Q: What does DFT (r2SCAN) give for cubic W (tungsten) (space group #229) (under a constant hydrostatic tension of 2 GPa, in shear on (112) along [-1-11], other stresses relaxed, stress and strain counted from the hydrostatic state)?
A: The lowest phonon frequency (over a small supercell's wavevectors without the translations, negative if imaginary, at 17.5% shear strain) is 2.50 THz.

Q: What does PBEsol on HSE06 geometries give for a substitutional nitrogen impurity at the oxygen site in zircon-type hafnium orthosilicate (charge +2, spin 1/2, about C1 symmetry) (remark: a lower, rearranged state exists)?
A: The net spin on all the Hf atoms is 0.00 electrons, the net spin on all the N atoms is 0.69 electrons, the net spin on all the O atoms is 0.29 electrons and the net spin on all the Si atoms is 0.01 electrons.

Q: What does harmonic transition-state theory on rev-vdW-DF2 give for the decomposition of adsorbed CH3OH to adsorbed CH2OH and adsorbed H on the nitrogen-terminated (10-11) face of ε-TaN (remark: this method missed its lab check on barriers)?
A: The log10 of the forward rate constant in s⁻¹ (200 °C) is 4.5, the log10 of the forward rate constant in s⁻¹ (300 °C) is 5.8, the log10 of the forward rate constant in s⁻¹ (400 °C) is 6.7, the log10 of the backward rate constant in s⁻¹ (300 °C, per site at unit coverages) is 0.2 and the log10 of the reaction probability per collision from the gas (300 °C) is 0.0.

Q: What does transition-state theory on r2SCAN+rVV10 give for the reaction O-[C4H12NSi]* + Ru(EtCp)2 → O-Ru(EtCp)* + [C4H12NSi]EtCp* (Ru(EtCp)2 = bis(ethylcyclopentadienyl)ruthenium) at a full inhibitor layer of bis(dimethylamino)dimethylsilane (bound by SiMe2(NMe2)2 + H* → SiC4H12N* + C2H7N; 2.3 per nm²), less one molecule per cell, on hydroxylated m-ZrO2(-111), bridging OH coverage 4.5 nm⁻² (1.33 nm² cell, gas at 10 Pa) (remark: not checked against measurements; from a constrained structure, not a true saddle; the final products' energy is unknown; with estimated vibrations)?
A: The log10 of the net rate per site in s⁻¹, ignoring competing reactions (150 °C) is -70.0, the log10 of the net rate per site in s⁻¹, ignoring competing reactions (250 °C) is -57.0 and the log10 of the net rate per site in s⁻¹, ignoring competing reactions (350 °C) is -48.1.